formula & space group & system & theory & result \\
\hline
rhombohedral zirconium tantalum carbide ZrTa₆C₇ & R3̄m & under uniaxial strain of +2% in the [0001] direction, other dimensions fixed & DFT (PBEsol) & mean distance to the nearest neighbour 2.240 Å; shortest distance from C to its first shell of neighbours 2.224 Å; longest distance from C to its first shell of neighbours 2.323 Å \\
trigonal ordered W₀.₅Mo₀.₅S₀.₅Te₁.₅ & P3m1 & +2.4% equibiaxial strain in (0001), other strain components zero & rev-vdW-DF2 & mean distance to the nearest neighbour 2.653 Å; shortest distance from Mo to its first shell of neighbours 2.479 Å; longest distance from Mo to its first shell of neighbours 2.750 Å \\
monoclinic zirconium tantalum nitride ZrTa₂N₃ & C2/m & under uniaxial strain of +1.5% in the [001] direction, other dimensions fixed & DFT (PBE) & mean distance to the nearest neighbour 2.208 Å; shortest distance from Ta to its first shell of neighbours 2.164 Å; longest distance from Ta to its first shell of neighbours 2.257 Å \\
Pt2Cu & I4/mmm & on the lattice of Co2Cu & DFT (PBE) & mean distance to the nearest neighbour 2.443 Å; mean distance from the Pt site to its 12 nearest neighbours 2.540 Å \\